Simulation summary

r2SCAN meta-GGA gives Y substituting for Lu in M'-LuTaO4 (P2/c) (1 in 4) an a of 5.069 angstrom, a unit cell dimension b of 5.432 angstrom, a c lattice constant of 5.252 angstrom, an average nearest-neighbor distance at the 8-coordinate dopant site of 2.363 angstrom and a change in cell volume per atom of 0.731 %.